Calculated properties

ThB$_6$ in Pm$\bar{3}$m, +1.6% biaxial strain in the (001) plane, other dimensions held / r²SCAN / min. optical phonon freq. at Γ (imag. as negative): 161.8 1/cm
8H-ZnS in P6$_3$mc, -1% biaxial strain in the (0001) plane / SevenNet-l3i5 (machine-learned potential) / energy difference ΔE with respect to the unstrained lattice: 1.762 meV per atom / half-trace of the in-plane stress tensor (compression negative): -1.423 GPa
IrCuAl$_5$ in Cm / r²SCAN / Ir-site bond length averaged over the 11 nearest neighbours: 2.646 angstrom
BiFeO$_3$ in P4mm / DFT-LDA / theoretical energy band gap: 0.5 eV